Calculated properties

According to RPBE//rev-vdW-DF2, cyclo[C(CC)CHCHCCHCH] adsorbed on Ru(10-11) (remark: the same calculation in rev-vdW-DF2 missed its lab check) has a ΔE_f [CH4(g)/H2(g) reference] of 10.25 eV.

At the optB88-vdW//rev-vdW-DF2 level, SiHOC(CH3)(CHC(CH3)(O))(ads) on PtSi(011) with Si surface termination (axis convention b < a < c) (remark: the same calculation in rev-vdW-DF2 missed its lab check) shows a formation energy w.r.t. CH4(g) + H2O(g) + SiH4(g) + H2(g) of 2.35 eV.

According to r²SCAN, interstitial F in amorphous In-Zn oxide (In:Zn = 1:3) (mean over sites, Fermi level at the conduction band minimum, against ½F2) (remark: a learned potential made the glass; not checked against measurements) has a defect formation energy E^f[X^q] for q = -1 of -2.78 eV.

According to optB88-vdW//rev-vdW-DF2, Ru(dmbd)(CO) adsorbed on Ru/Si-terminated CsCl-type RuSi(110) (dmbd: 2,3-dimethylbutadiene) (remark: the same calculation in rev-vdW-DF2 missed its lab check) has a formation energy (reference phases: Ru(s), CH4(g), H2O(g), H2(g)) of 5.73 eV.

According to r2SCAN+rVV10//rev-vdW-DF2, CH2CHCH2 adsorbed on IrAl(110) exposing both Al and Ir atoms (remark: the same calculation in rev-vdW-DF2 missed its lab check) has a ΔE_f [CH4(g)/H2(g) reference] of 2.10 eV.

At the rev-vdW-DF2 level, H(ads) on NiAl(110) with Al/Ni termination and 10.7 O(ads) per nm² already present (surface cell area 0.94 nm²) (remark: this method missed its lab check on clean surfaces; the surface itself rearranges) shows a formation energy w.r.t. H2 gas of -0.41 eV and a shift in adsorption energy vs. the clean surface (positive if weaker) of -0.11 eV.

At the RPBE//rev-vdW-DF2 level, SiHCl on the (0001) surface of cobalt (remark: the same calculation in rev-vdW-DF2 missed its lab check; some starts fell apart, so it may be short-lived) shows a formation energy relative to SiH4(g), HCl(g) and H2(g) of -1.13 eV.

According to r²SCAN, interstitial F in amorphous InGaZnO4 of low density (4.75 g/cm³) (at a site where it rests at charge -1 as a fluoride ion, with F bonded to Ga at 2.05 Å, In at 2.24 Å, In at 2.31 Å, Fermi level at the conduction band minimum, against ½F2) (remark: a learned potential made the glass; not checked against measurements; one site in one model) has a defect formation energy E^f[X^q] for q = -1 of -3.33 eV.

At the RPBE//rev-vdW-DF2 level, CH3CH(C)NCHCNC(CH2)CH2 adsorbed on Ni(111) (remark: the same calculation in rev-vdW-DF2 missed its lab check) shows a formation energy relative to CH4(g), NH3(g) and H2(g) of 12.67 eV.

According to r2SCAN+rVV10//rev-vdW-DF2, Al(N(CH3)2)2 adsorbed on Al-terminated Al3Ta(110) (remark: the same calculation in rev-vdW-DF2 missed its lab check) has a formation energy (reference phases: Al(s), CH4(g), NH3(g), H2(g)) of 1.72 eV.

At the optB88-vdW//rev-vdW-DF2 level, acac adsorbed on Si-terminated MnP-type RhSi(011) (axes b < a < c) (acac: acetylacetonate) (remark: the same calculation in rev-vdW-DF2 missed its lab check) shows a formation energy relative to CH4(g), H2O(g) and H2(g) of 3.51 eV.

At the HSE level, O at an interstitial site in amorphous In-Ga-Zn oxide (In:Ga:Zn = 10:1:1 at. ratio) (at a site where it rests at charge 0 as a peroxide ion, with O bonded to In at 2.12 Å, Ga at 2.15 Å, and O bonded to In at 2.17 Å, In at 2.18 Å, Fermi level at the conduction band minimum, against ½O2) (remark: a learned potential made the glass; not checked against measurements, and a related check on crystals missed; a single hole may be bound too weakly; one site in one model; a lower form of another sort isn't counted) shows a defect formation energy E^f[X^q] for q = -1 of 0.53 eV.

At the optB88-vdW//rev-vdW-DF2 level, CCC adsorbed on the Si-terminated Mo5Si3(110) surface (remark: the same calculation in rev-vdW-DF2 missed its lab check) shows a ΔE_f [CH4(g)/H2(g) reference] of 4.99 eV.

At the r²SCAN level, one added water molecule (whole or as two hydroxyls) in amorphous In-Ga oxide (In:Ga = 1:1) (at a site beside a void where it rests at charge 0 as two hydroxyls, with O bonded to In at 2.12 Å, In at 2.17 Å, and O bonded to Ga at 1.99 Å, Ga at 2.09 Å, In at 2.27 Å, Fermi level at the conduction band minimum, against water vapour) (remark: a learned potential made the glass; not checked against measurements, and a related check on crystals missed; without dispersion; one site in one model; includes a lasting rearrangement of the glass) shows a defect formation energy E^f[X^q] for q = 0 of -0.94 eV.

According to r2SCAN+rVV10//rev-vdW-DF2, Mo(CH3NCH2) adsorbed on Mo(111) (remark: the same calculation in rev-vdW-DF2 missed its lab check) has a formation energy (reference phases: Mo(s), CH4(g), NH3(g), H2(g)) of 1.19 eV.

According to r2SCAN+rVV10, S on O's site near the interface of amorphous Al2O3 on monolayer MoS2 (1.0 Å into the amorphous Al2O3 from interface 1, at a site bonded to 3 Al, Fermi level at the VBM of monolayer MoS2, against orthorhombic S8 and O2 molecules) (remark: one site in one model; not checked against measurements) has an E^f (q = 0) of 3.17 eV.

At the HISS level, oxygen vacancy (V_O) in the vicinity of the Al2O3/Al0.25Ga0.75N(0001) interface (a-Al2O3/Al0.25Ga0.75N(0001) Ga-face, interface 1, 3.6 Å into the a-Al2O3, site bonded to 3 Al, E_F = E_VBM(Al0.25Ga0.75N), O2 molecule reference) (remark: one site in one model; includes a wider rearrangement of the stack; not converged with the cell's size; a lower structure may be missing; not checked against measurements) shows an E^f (q = +2) of -0.64 eV.

According to r2SCAN+rVV10//rev-vdW-DF2, CH3C adsorbed on CoSi(100) exposing both Co and Si atoms (remark: the same calculation in rev-vdW-DF2 missed its lab check; the slab's lower magnetic state isn't used) has a ΔE_f [CH4(g)/H2(g) reference] of 1.88 eV.

According to rev-vdW-DF2, atomic O on O-precovered Rh(211) (7.5 O/nm²) (surface cell area 1.07 nm²) (remark: this method missed its lab check on clean surfaces) has a ΔE_f [H2O(g)/H2(g) reference] of 1.12 eV and a shift in adsorption energy vs. the clean surface (positive if weaker) of 1.02 eV.

At the optB88-vdW//rev-vdW-DF2 level, CH3CH(CH3)NCHCH adsorbed on Ni/Si-terminated NiSi(111) (remark: the same calculation in rev-vdW-DF2 missed its lab check) shows a formation energy relative to CH4(g), NH3(g) and H2(g) of 2.77 eV.

At the RPBE//rev-vdW-DF2 level, ZnO on the (110) surface of tungsten (remark: the same calculation in rev-vdW-DF2 missed its lab check; some starts fell apart, so it may be short-lived) shows a reaction energy of formation from solid zinc, gaseous H2O and gaseous H2 of -0.83 eV.

According to HISS, an H at an O vacancy site in amorphous In Ga oxide with In and Ga in the atomic ratio 1:5 (averaged over sites, Fermi level at E_C, chemical potentials from ½O2 and ½H2) (remark: a learned potential made the glass; not checked against measurements) has a defect formation energy E^f[X^q] for q = +1 of 4.43 eV.

According to HSE, fluorine incorporated in place of oxygen in an amorphous oxide of In, Ga and Zn in the atomic ratio 1:1:4 (O site with Ga–O = 1.82 Å and Zn–O = 1.89, 1.92 Å before defect formation, E_F = E_CBM, chemical potentials from ½F2 and ½O2) (remark: a learned potential made the glass; not checked against measurements; one site in one model) has a defect formation energy E^f[X^q] for q = +1 of -0.58 eV and a defect formation energy E^f[X^q] for q = -1 of 1.72 eV.

At the HISS level, H interstitial near the amorphous SiO2/amorphous InGaZnO4 interface (host a-SiO2, depth from interface 2: 6.0 Å, bonded neighbors: 1 O at q = +1, 1 Si at q = -1, Fermi level: VBM of a-InGaZnO4, reservoir: H2 molecules) (remark: one site in one model; its depth differs with its charge; not checked against measurements) shows an E^f (q = +1) of -4.46 eV and an E^f (q = -1) of 6.10 eV.

According to r2SCAN+rVV10//rev-vdW-DF2, RuCl adsorbed on Al-terminated RuAl(100) precovered with 5.6 CH3 per nm² (1.07 nm² cell) (remark: the same calculation in rev-vdW-DF2 missed its lab check on clean surfaces) has a reaction energy of formation from solid ruthenium, gaseous HCl and gaseous H2 of -0.19 eV and a shift in adsorption energy vs. the clean surface (positive if weaker) of 0.05 eV.

According to r²SCAN, H interstitial near the amorphous Al2O3/amorphous InGaZnO4 interface (4.5 Å from interface 1 in a-InGaZnO4, bonded to 1 O for q = +1 and to 1 Ga for q = -1, E_F at the VBM of a-InGaZnO4, relative to H2 molecules) (remark: one site in one model; not checked against measurements) has an E^f (q = -1) of 2.28 eV.

At the rev-vdW-DF2 level, CHCH(CH)O adsorbed on Ir(211) (remark: this method missed its lab check) shows a formation energy relative to CH4(g), H2O(g) and H2(g) of 2.76 eV.

According to HSE06 (relaxed in HSE06), chlorine incorporated in place of oxygen in an amorphous oxide of In, Ga and Zn in the atomic ratio 1:4:1 (Fermi energy at the conduction band edge, ½Cl2 and ½O2 reference states, O site formerly bound to Ga (1.82 Å), Zn (1.96 Å), In (2.08 Å)) (remark: a learned potential made the glass; not checked against measurements; one site in one model; includes a lasting rearrangement of the glass) has a defect formation energy E^f[X^q] for q = -1 of 3.04 eV.

At the RPBE//rev-vdW-DF2 level, CH2CHCH adsorbed on RhAl(110) exposing both Al and Rh atoms (remark: the same calculation in rev-vdW-DF2 missed its lab check) shows a ΔE_f [CH4(g)/H2(g) reference] of 4.30 eV.

According to optB88-vdW//rev-vdW-DF2, SiClI adsorbed on the Si-terminated HfSi(210) surface (b < c < a) (remark: the same calculation in rev-vdW-DF2 missed its lab check) has a formation energy w.r.t. HCl(g) + SiH4(g) + HI(g) + H2(g) of -3.08 eV.

At the r²SCAN level, fluorine incorporated in place of oxygen in an amorphous oxide of In, Ga and Zn in the atomic ratio 2:3:1 (averaged over sites, Fermi level at E_C, chemical potentials from ½F2 and ½O2) (remark: a learned potential made the glass; not checked against measurements; some of its traps are shallow in r2SCAN, and may ionise in a larger cell) shows a defect formation energy E^f[X^q] for q = -1 of 0.79 eV.

At the RPBE//rev-vdW-DF2 level, SiH2CH3 on the (111) surface of copper (remark: the same calculation in rev-vdW-DF2 missed its lab check) shows a formation energy relative to CH4(g), SiH4(g) and H2(g) of 0.40 eV.